Na6S5O in P3 (+2% [1-100] uniaxial strain) was studied in WC, where its mean atomic volume equals 22.0 Å^3/atom.